Calculated properties

Compound	Space group	experiment	Functional	D_calc [g/cm^3]	Decomposition energy ΔEd (compound minus competing phases) [meV/atom]	E_coh per atom [eV/atom]	DOS at the Fermi level [per eV per atom]
CrP	P-6m2	CrP (Pnma): density = 5.49 g/cm³ (theoretical density)	DFT-r2SCAN	5.70	180	3.83	0.47